Simulation summary

## CaCu₂Zn₃ (No. 191)
vdW-DF2 results
density of states within about 0.2 eV of the Fermi level: 0.450 states/eV per atom

## B₃N₂P (No. 44), -1% biaxial strain in the (100) plane
PET-MAD-S 1.6 (machine-learned potential) results
mean lattice thermal conductivity at 300 K: 142.7 W/(m K)
mean lattice thermal conductivity at 300 K with a single isotope of each element: 158.1 W/(m K)

## ZnIr₂Se₄ (No. 227)
PET-OMAD-S (machine-learned potential) results
volume: 20.3 Å³/atom

## Zn₂SnSe₄ (No. 82)
OFR2 results
formation energy: -0.57 eV/atom